Simulation summary

zinc-blende BePo (space group F-43m) (temperature: 300, mass of: Be, mass: 1.0) was studied in Boltzmann equation in r2SCAN, with Be's mass set to 1, where its average lattice thermal conductivity at room temperature (BTE, r2SCAN) with the atomic mass of one element changed equals 164.28 W/mK, its lattice thermal conductivity along the most conductive direction at room temperature (BTE, r2SCAN, atomic mass of one element changed) equals 164.28 W/mK, its smallest principal component of the lattice thermal conductivity tensor at room temperature from the Boltzmann transport equation with r²SCAN and a modified mass for one element equals 164.28 W/mK, its ratio of κ_ph along the most conductive direction to that along the least conductive at room temperature with one element assigned a different mass (Boltzmann transport, r²SCAN meta-GGA) equals 1.00, its r2SCAN BTE isotope-pure κ_ph at room temperature, averaged over directions, with one element assigned a different mass equals 164.28 W/mK and its mean phonon Γ/ω at room temperature (r2SCAN BTE, atomic mass of one species altered) equals 0.27 %.
orthorhombic Sc₃AlB₄ (space group Pmmm, orthorhombic) was studied in r2SCAN, where its minimum over directions of the phonon-limited resistivity ρ at room temperature (r2SCAN, with SOC correction if any) equals 10.69 μΩ-cm.